formula & symmetry & system & method & plasma energy of the free electrons [eV] \\
\hline
CaMoPt & F-43m & wavelength: 633, thickness: 10 & PBE, from the optical spectrum & 3.06 \\
BaSrTl6 & P-6m2 & - & r²SCAN, from the optical spectrum & 4.07 \\
Cs2Au3Hg & Pmma & - & r²SCAN+rVV10, from the optical spectrum & 2.65 \\
ZrNbS6 & Pm & wavelength: 633, thickness: 10 & r²SCAN, from the optical spectrum & 1.94 \\